Zr3Ba4S10 in P21/c / perturbation theory for the dielectric response (r²SCAN) / high-frequency relative permittivity used in polaron modelling 7.27
Zn3V2O8 in Cmce / DFT-r2SCAN / high-frequency relative permittivity used in polaron modelling 4.58 / total (electronic + ionic) dielectric constant used for polaron modeling 13.2